DFT results

[PBEsol ΔSCF on r2SCAN+rVV10 geometries] clean monoclinic HfO2(001) surface, surface Hf atom (bonded to 5 O; 0.9 Å below the surface's top heavy atom; one of 4 alike) (remark: its lab check passed, but had no case like this; the surface is metastable, as it has a lower form; its calibration, in a metal, may not carry over; less sure for a transition metal in a compound): hafnium 4f7/2 ionisation energy referred to the vacuum level and calibrated against one measured line = 21.82 eV